Kr (space group Im-3m) (at 2 GPa) was studied in r2SCAN+D3(BJ) (remark: doubtful), where its hole mass (harmonic mean over directions) equals 1.369 m_e.